Simulation summary

compound & case & method & remark & shortest Si–Mo bond length between adsorbate and surface [Å] & Si–H bond distance in the adsorbate [Å] \\
\hline
SiH adsorbed on Mo(110) with an F precoverage of 10.7 nm⁻² & in-plane cell area 1.12 nm² & rev-vdW-DF2 & the layer rearranges into a higher form than its reference, and a lower one may exist; the layer has a lower arrangement that the search missed & 2.45 & 1.50 \\